First-principles data

When the etch step (*Si)GeH2Cl + HCl(g) → *SiH + GeH2Cl2(g) (HCl breaking the last Ge-Si back bond) on Si(111) with a monolayer of H (one on each outermost Si atom) (supercell cross-section 1.15 nm²) is calculated with HSE06-D3(BJ)//r²SCAN+rVV10 (remark: not checked against measurements), the initial-state adsorption energy E_ad (negative for binding) is -0.29 eV, the E(separated products) − E(separated reactants) is 0.04 eV, the reaction energy before product desorption (relative to isolated reactants) is -0.29 eV and the desorption energy of the gas-phase product is 0.33 eV.
When the etch step (*O)2GeF2 + HF(g) → (*O)GeF3 + *OH (HF breaking the Ge-O back bond; once the site has reacted with 1 HF; Ge in place of the reacting Si atom) on hydroxylated α-cristobalite SiO2(101) (4.9 OH/nm², single silanols) (supercell cross-section 1.63 nm²) is calculated with r²SCAN+rVV10 (remark: not checked against measurements), the initial-state adsorption energy E_ad (negative for binding) is -0.71 eV and the reaction energy from separated reactants to product is -0.38 eV.